Simulation summary

At the GGA-PBEsol level, the band of the scissor of CH2 bonded to Al and C (2 modes per cell) at the reacting site after the step O-H* + AlEt3 → O-AlEt2* + C2H6 on (-111) facet of monoclinic HfO2 hydroxylated to 2.3 terminal and 2.3 bridging OH sites per nm² (cell area 1.3 nm²) (remark: not checked against measurements; the product may have lower forms; rough, from few k-points) shows an infrared band strength per cell, summed over the two in-plane axes of 2.8 km/mol. According to PBEsol ΔSCF on r²SCAN+rVV10 geometries, an O atom (in CH3O3S; bonded to S) of the adsorbed product of the step OH* + MeSO3H → O3SMe* + H2O on α-cristobalite SiO2(101) with 4.9 single silanols per nm² (coverage 0.61 per nm²) (remark: not checked against measurements; the product may have lower forms) has a ΔBE(O 1s) relative to gas-phase MeSO3H (O bonded to S) of -0.28 eV.